DFT results

[HSE06] MgZn2Hg3Se4Te2 (Cm) (remark: doubtful: it includes the strain energy of another functional's geometry): energy of mixing from MgZn5Se4Te2 and MgHg5Se4Te2 in the P31m structure = 0.389 meV/atom